Formula & Symmetry & Method & a [Å] & Cell length b [Å] & c [Å] & Theoretical density [g/cm³] & Mean nearest-neighbour distance [Å] & Lattice angle β of the conventional cell [°] \\
\hline
Ca1 I4 Sr1 & P2/m & HSE06+D3 & 7.146 & 4.648 & 8.082 & 3.931 & 3.178 & 90.17 \\